{"compound": "ordered FeS0.5Te0.25Se0.25", "system": "nanosheet", "method": "WC", "remark": "doubtful: the cell and its end members may not have kept one structure", "alloy formation energy referenced to the corresponding Fe2SSe and Fe2STe sheets [meV atom⁻¹]": -1.537}